Simulation summary

crystal; space group; system; functional; remark; result
ordered VTa0.5Nb0.5C2; No. 10; -; PET-OMat-S (machine-learned potential); -; volume 10 Å^3/atom
MgHgZn2S4; P3m1; -; DFT-HSE06; -; me* 0.20 m_0
Zr3Rh2AuAl3; No. 189; -; PET-MAD-S 1.6 (machine-learned potential); -; volume 18 Å^3/atom
SrGa2S2Se2; No. 66; -; rev-vdW-DF2; -; theoretical Eg^dir 2.200 eV
lead(IV) chloride (PbCl4); No. 15; P = 3 GPa; HSE06+D3(BJ); -; lowest optical phonon frequency at Γ (imaginary shown as negative) 39.55 cm^-1
MgHfIr2; No. 71; -; DFT-PBEsol; -; DOS within ~0.4 eV of EF 0.216 states/eV per atom
Sc2Co3Ga; No. 166; -; PET-OMat-S (machine-learned potential); -; enthalpy of formation -0.4 eV atom⁻¹
Pd2Ni; I4/mmm; +2% uniaxial strain along [001]; DFT-r2SCAN; doubtful: the result may have an error that comes from the set-up or the analysis; lowest optical phonon frequency at Γ (imaginary shown as negative) -58.52 cm^-1
ZnTl2SiSe4; No. 121; -; PET-OMat-S (machine-learned potential); -; volume 27 Å^3/atom
Ga2Al2P3Bi; P3m1; -; GFN1-xTB (tight binding); -; volume 25 Å^3/atom
Mg4RhPd2Au; No. 166; -; TM; -; DOS within ~0.2 eV of EF 0.427 states/eV per atom
AlCoIrNi; No. 47; -; DFT-r2SCAN; doubtful; enthalpy of formation -0.4 eV atom⁻¹